First-principles data

We ran GGA-PBEsol on InCuPtZr (P4_2/mmc) and found that its enthalpy of formation is -0.6 eV/atom.
We ran r²SCAN on W4Ir2PtAg (Pmm2) and found that its density of electronic states g(E) within roughly 0.4 eV on either side of the Fermi level is 0.510 states/eV per atom.
When ZnAuPd2 (P4/mmm) is calculated with HSE, the density of electronic states g(E) within roughly 0.4 eV on either side of the Fermi level is 0.234 states/eV per atom, the Voigt–Reuss–Hill shear modulus is 37.42 GPa, the E_VRH is 103.6 GPa, the C11 is 209.8 GPa, the C12 is 86.76 GPa and the C13 is 148.1 GPa.
We ran SevenNet-l3i5 (machine-learned potential) on PdNiNb (Pmmm) (1:1 superlattice) and found that its enthalpy of formation is -0.3 eV/atom.